Computed values

[MS-B86bl] HfMoN (110) surface in P4/nmm, 9.0 Å thick layer: electronic density of states near the Fermi level (within about 0.2 eV) = 0.341 states/eV per atom